Calculated properties

Task: estimate the r²SCAN result for cubic MgMn7 in Im-3m (transition: Curie).
Answer: magnetic energy difference E_disordered − E_ordered 127 meV per spin, local magnetic moment size in the magnetically disordered state relative to the ordered state 98 % and pressure of the spin-disordered paramagnetic state relative to the magnetically ordered state -0.6 GPa

Task: estimate the r²SCAN result for rhombohedral Er2Fe14Co3 in R-3m (transition: Curie).
Answer: magnetic energy difference E_disordered − E_ordered 309 meV per spin, local magnetic moment size in the magnetically disordered state relative to the ordered state 92 % and pressure of the spin-disordered paramagnetic state relative to the magnetically ordered state -1.3 GPa